Computed values

VASP (PBE) and PyCCE run on NV⁻ in diamond with back Ge at (+2, +2, −2)% strain, 0.57% ¹³C finished: number of nuclear spins usable as memories per center = 0.163, spin dephasing time T2* = 4.08 µs, T2 = 1.73 ms